DFT results

At the vdW-DF3-opt2 level, Sb2Te2S [R-3m] shows a D_calc of 5.92 g/cm^3, an energy above the convex hull of competing phases of -4 meV per atom and a DOS at EF of 0.00 per eV per atom.
At the r²SCAN+U level, Cu2SiO4 [P4_2/mcm] shows a D_calc of 4.70 g/cm^3 and an energy above the convex hull of competing phases of 101 meV per atom.
According to DFT-r2SCAN, Li2ScGa [Fm-3m] has a D_calc of 3.39 g/cm^3, an energy above the convex hull of competing phases of 62 meV per atom, a cohesive energy (E_coh) of 2.79 eV atom⁻¹ and a DOS at EF of 0.19 per eV per atom.
According to r²SCAN+rVV10, RuSiO5 [C2/c] has a D_calc of 4.06 g/cm^3, a cohesive energy (E_coh) of 5.29 eV atom⁻¹ and a DOS at EF of 0.355 per eV per atom.
At the r²SCAN+rVV10 level, ScSb3Te6 [C2/m] shows a D_calc of 6.02 g/cm^3, an energy above the convex hull of competing phases of 0 meV per atom and a cohesive energy (E_coh) of 3.22 eV atom⁻¹.
At the DFT-r2SCAN level, Sr8Co3Ga4CrAs4O12 [P-42m] shows a D_calc of 5.80 g/cm^3, an energy above the convex hull of competing phases of 47 meV per atom, a cohesive energy (E_coh) of 4.83 eV atom⁻¹ and a DOS at EF of 0.10 per eV per atom.
According to r²SCAN+rVV10, BiIn2Se5 [C2/m] (spin-unpolarized) has a D_calc of 6.50 g/cm^3 and a cohesive energy (E_coh) of 3.20 eV atom⁻¹.
According to DFT-r2SCAN, Os3IrB4 [P-6m2] (no spin) has a D_calc of 16.09 g/cm^3, a cohesive energy (E_coh) of 7.27 eV atom⁻¹ and a DOS at EF of 0.25 per eV per atom.
At the r²SCAN+rVV10 level, Bi2GaSnTe6 [C2/m] shows a D_calc of 6.81 g/cm^3, an energy above the convex hull of competing phases of 48 meV per atom, a cohesive energy (E_coh) of 2.91 eV atom⁻¹ and a DOS at EF of 0.07 per eV per atom.
According to DFT-r2SCAN, Al4GeC2 [Pnma] has a D_calc of 3.21 g/cm^3, an energy above the convex hull of competing phases of 42 meV per atom and a cohesive energy (E_coh) of 4.89 eV atom⁻¹.
At the DFT-r2SCAN level, CaMo3P [P-6m2] shows a D_calc of 6.41 g/cm^3, an energy above the convex hull of competing phases of 710 meV per atom, a cohesive energy (E_coh) of 4.30 eV atom⁻¹ and a DOS at EF of 0.74 per eV per atom.
According to r²SCAN+rVV10, TcClF3 [P-42_1m] has a D_calc of 4.07 g/cm^3, an energy above the convex hull of competing phases of 20 meV per atom and a cohesive energy (E_coh) of 4.16 eV atom⁻¹.